Simulation summary

crystal & symmetry & case & functional & calculated energy band gap [eV] \\
\hline
ScPb$_{2}$TaO$_{6}$ (scandium lead tantalum oxide) & Amm2, No. 38 & biaxial ε$_{∥}$ = +3.6%, (010) plane & DFT-r2SCAN & 3.38 \\